{"compound": "Ca5Se4S(010) surface", "space_group": "Immm, orthorhombic", "system": "outermost layer Ca5Se4S, subsurface Ca5Se4S", "method": "r2SCAN+rVV10", "outward displacement of the outermost Ca atoms relative to the slab centre [angstrom]": -0.08, "outward displacement of the outermost Se atoms relative to the slab centre [angstrom]": 0.07, "outward displacement of the outermost S atoms relative to the slab centre [angstrom]": -0.06}